Calculated properties

Compound  Space group  Theory  Result
SrSc3(BO3)4  R32  r2SCAN  B–O nearest-neighbor distance 1.36 Å; Sc–O nearest-neighbor distance 2.04 Å; Sr–O nearest-neighbor distance 2.55 Å
MgInCr4Se8  F-43m, No. 216  r2SCAN  Cr–Se nearest-neighbor distance 2.55 Å; Mg–Se nearest-neighbor distance 2.56 Å; In–Se nearest-neighbor distance 2.62 Å
RbNaO  P4/nmm, No. 129  r2SCAN  Na–O nearest-neighbor distance 2.38 Å; Rb–O nearest-neighbor distance 2.92 Å
Ga4As3P  P-43m, No. 215  r2SCAN  Ga–P nearest-neighbor distance 2.39 Å; Ga–As nearest-neighbor distance 2.44 Å
rhombohedral AgBiSe2  R-3m, No. 166  r2SCAN  Ag–Se nearest-neighbor distance 2.88 Å; Bi–Se nearest-neighbor distance 2.96 Å
C3H8ON2  Fdd2, No. 43  r2SCAN+rVV10  H–N nearest-neighbor distance 1.02 Å; C–H nearest-neighbor distance 1.09 Å; C–O nearest-neighbor distance 1.25 Å
MgTi2O5  Cmc21, No. 36  r2SCAN  Ti–O nearest-neighbor distance 1.86 Å; Mg–O nearest-neighbor distance 1.96 Å
Ca2MgFe(CO3)4  P-1, No. 2  r2SCAN+U  C–O nearest-neighbor distance 1.28 Å; Mg–O nearest-neighbor distance 2.09 Å; Fe–O nearest-neighbor distance 2.12 Å; Ca–O nearest-neighbor distance 2.34 Å
Sr2Mn2SnO8  C2/m, No. 12  r2SCAN+U  Mn–O nearest-neighbor distance 1.87 Å; Sn–O nearest-neighbor distance 2.06 Å; Sr–O nearest-neighbor distance 2.40 Å
La2GeO4(CO3)  P-1  r2SCAN  C–O nearest-neighbor distance 1.28 Å; Ge–O nearest-neighbor distance 1.73 Å; La–O nearest-neighbor distance 2.43 Å
Cu2Cr3SnS8  R-3m, No. 166  r2SCAN  Cu–S nearest-neighbor distance 2.28 Å; Cr–S nearest-neighbor distance 2.41 Å; Sn–S nearest-neighbor distance 2.54 Å
ZnInGeAs3  Cm, No. 8  r2SCAN+rVV10  Ge–As nearest-neighbor distance 2.40 Å; Zn–As nearest-neighbor distance 2.42 Å; In–As nearest-neighbor distance 2.61 Å
K2NaGaAs2  Ibam  r2SCAN+rVV10  Ga–As nearest-neighbor distance 2.55 Å; Na–As nearest-neighbor distance 2.93 Å; K–As nearest-neighbor distance 3.29 Å
NiSb2F12  P-1, No. 2  r2SCAN+U+rVV10  Sb–F nearest-neighbor distance 1.85 Å; Ni–F nearest-neighbor distance 2.00 Å
K2NaFeO3  Cmme, No. 67  r2SCAN+U  Fe–O nearest-neighbor distance 1.86 Å; Na–O nearest-neighbor distance 2.31 Å; K–O nearest-neighbor distance 2.75 Å
As2Te2S  R-3m, No. 166  r2SCAN+rVV10  As–S nearest-neighbor distance 2.74 Å; As–Te nearest-neighbor distance 2.78 Å